Simulation summary

Mo4S2Se3Te3 in Pm (+1.5% uniaxial strain along [100], other dimensions held) was studied in PBE+D3(BJ), where its mean distance to the nearest neighbour equals 2.560 Å, its shortest distance from Se to its first shell of neighbours equals 2.517 Å and its longest distance from Se to its first shell of neighbours equals 2.654 Å.

Within LDA, an atomically thin sheet of ordered Hf0.5Zr0.5Se5 (under an in-plane biaxial strain of +1%) is found to have a mean distance to the nearest neighbour of 2.537 Å, a height between the outermost atoms of 5.007 Å, a shortest distance from Hf to its first shell of neighbours of 2.681 Å and a longest distance from Hf to its first shell of neighbours of 2.712 Å.

ordered Hf0.5Ti0.5NbO4 in Cmm2, No. 35 (+3% [001] uniaxial strain, lateral dimensions fixed) was studied in PBEsol, where its mean distance to the nearest neighbour equals 2.031 Å, its shortest distance from Hf to its first shell of neighbours equals 2.082 Å and its longest distance from Hf to its first shell of neighbours equals 2.110 Å.

Within r2SCAN, ordered Hf0.5Zr0.5Se2 in P2_1/m, No. 11 (-3% [100] uniaxial strain, lateral dimensions fixed) is found to have a mean distance to the nearest neighbour of 2.663 Å, a shortest distance from Se to its first shell of neighbours of 2.622 Å and a longest distance from Se to its first shell of neighbours of 2.984 Å.

Within PBEsol, Ti4Co5Ni in P4/mmm, No. 123 (+1% equibiaxial strain in (110), other strain components zero) is found to have a mean distance to the nearest neighbour of 2.491 Å, a shortest distance from Co to its first shell of neighbours of 2.451 Å and a longest distance from Co to its first shell of neighbours of 2.997 Å.

Mg2Al5 in C2/m, No. 12 (at the lattice parameters of In2Al5) was studied in LDA, where its mean distance to the nearest neighbour equals 2.774 Å and its mean distance from the Mg site to its 10 nearest neighbours equals 3.044 Å.

MnCoAl2 in P4/mmm, No. 123 (+2.4% equibiaxial strain in (110), other strain components zero) was studied in PBEsol, where its mean distance to the nearest neighbour equals 2.522 Å, its shortest distance from Al to its first shell of neighbours equals 2.522 Å and its longest distance from Al to its first shell of neighbours equals 2.522 Å.

Within PBE, ordered Hf0.8Zr0.2C in I4/mmm, No. 139 (+1.5% equibiaxial strain in (001), other strain components zero) is found to have a mean distance to the nearest neighbour of 2.323 Å, a shortest distance from Zr to its first shell of neighbours of 2.348 Å and a longest distance from Zr to its first shell of neighbours of 2.365 Å.

Within PBE, a sheet of GeSe is found to have a mean distance to the nearest neighbour of 2.541 Å, a height between the outermost atoms of 2.599 Å, a lattice constant a of 3.975 Å, a lattice constant b of 4.283 Å and a mean distance from the Se site to its 3 nearest neighbours of 2.622 Å.

Within PBEsol, wurtzite AlSb (-4.5% equibiaxial strain in (0001), other strain components zero) is found to have a mean distance to the nearest neighbour of 2.584 Å, a shortest distance from Sb to its first shell of neighbours of 2.584 Å and a longest distance from Sb to its first shell of neighbours of 2.617 Å.

ordered Ge0.25Si0.75O2 in C2, No. 5 (-2.4% equibiaxial strain in (100), other strain components zero) was studied in PBEsol, where its mean distance to the nearest neighbour equals 1.634 Å, its shortest distance from Ge to its first shell of neighbours equals 1.741 Å and its longest distance from Ge to its first shell of neighbours equals 1.743 Å.

FeCo2Si6 in P-3m1 (+2% uniaxial strain along [0001], other dimensions held) was studied in PBEsol, where its mean distance to the nearest neighbour equals 2.314 Å, its shortest distance from Co to its first shell of neighbours equals 2.301 Å and its longest distance from Co to its first shell of neighbours equals 2.340 Å.

rock-salt NiO (+1.6% equibiaxial strain in (110), other strain components zero) was studied in PBE (remark: not the ground state), where its mean distance to the nearest neighbour equals 2.125 Å, its shortest distance from Ni to its first shell of neighbours equals 2.125 Å and its longest distance from Ni to its first shell of neighbours equals 2.142 Å.

Within PBEsol, 24R-SiC (+1.5% equibiaxial strain in (0001), other strain components zero) is found to have a mean distance to the nearest neighbour of 1.897 Å, a shortest distance from Si to its first shell of neighbours of 1.896 Å and a longest distance from Si to its first shell of neighbours of 1.911 Å.

Within PBEsol, ordered Zr0.5Hf0.5N in P4/mmm, No. 123 (at the lattice parameters of ZrTiN2) is found to have a mean distance to the nearest neighbour of 2.197 Å and a mean distance from the Hf site to its 6 nearest neighbours of 2.204 Å.

Mg4VN4 in P-43m (+2.4% biaxial strain in the (001) plane, other dimensions held) was studied in PBEsol, where its mean distance to the nearest neighbour equals 2.077 Å, its shortest distance from N to its first shell of neighbours equals 2.026 Å and its longest distance from N to its first shell of neighbours equals 2.177 Å.

CrNbTe4 in P2/m, No. 10 (at the lattice parameters of CrVTe4) was studied in rev-vdW-DF2, where its mean distance to the nearest neighbour equals 2.718 Å and its mean distance from the Nb site to its 6 nearest neighbours equals 2.789 Å.

Within PBEsol, YO in F-43m, No. 216 (+2% equibiaxial strain in (110), other strain components zero) is found to have a mean distance to the nearest neighbour of 2.282 Å, a shortest distance from O to its first shell of neighbours of 2.282 Å and a longest distance from O to its first shell of neighbours of 2.292 Å.

SrPbSn2O6 in P4/mmm, No. 123 (at the lattice parameters of CaPbSn2O6) was studied in PBEsol, where its mean distance to the nearest neighbour equals 2.189 Å and its mean distance from the Sr site to its 12 nearest neighbours equals 2.845 Å.

rutile IrO2 (-4.5% equibiaxial strain in (001), other strain components zero) was studied in PBE, where its mean distance to the nearest neighbour equals 1.911 Å, its shortest distance from Ir to its first shell of neighbours equals 1.911 Å and its longest distance from Ir to its first shell of neighbours equals 1.969 Å.

Within PBE, Zn3P2O8 in C2/c, No. 15 (+2.4% [001] uniaxial strain, lateral dimensions fixed) is found to have a mean distance to the nearest neighbour of 1.639 Å, a shortest distance from P to its first shell of neighbours of 1.526 Å and a longest distance from P to its first shell of neighbours of 1.587 Å.

Within PBE, Fe5NiO8 in R-3m, No. 166 (+1.5% equibiaxial strain in (10-10), other strain components zero) (remark: not the ground state; doubtful) is found to have a mean distance to the nearest neighbour of 1.946 Å, a shortest distance from Fe to its first shell of neighbours of 1.919 Å and a longest distance from Fe to its first shell of neighbours of 2.038 Å.

LiMnO2 in P2/c, No. 13 (+1.5% shear, axes [001] and [010]) was studied in PBE, where its mean distance to the nearest neighbour equals 1.950 Å, its shortest distance from Mn to its first shell of neighbours equals 1.903 Å and its longest distance from Mn to its first shell of neighbours equals 1.946 Å.

Pt2Pd3RuSi3 in Pm, No. 6 (-2.25% [100] uniaxial strain, lateral dimensions fixed) was studied in r2SCAN, where its mean distance to the nearest neighbour equals 2.391 Å, its shortest distance from Si to its first shell of neighbours equals 2.328 Å and its longest distance from Si to its first shell of neighbours equals 2.595 Å.